DFT results

Calculations on GeH4 adsorbed on Si0.5Ge0.5(100)-(2×1), with one H on each dimer atom (coverage 0.82 per nm², intact) with r2SCAN+rVV10 (remark: one random arrangement of the alloy) yield a closest-contact distance between adsorbate Ge and surface H atoms not bonded to each other of 3.08 Å and a largest Ge-H bond length change upon adsorption of 0.006 Å.